Simulation summary

## La2MgS3 (P-3m1)
r²SCAN+rVV10 results
modulus of rigidity: 41 GPa
elastic modulus: 105 GPa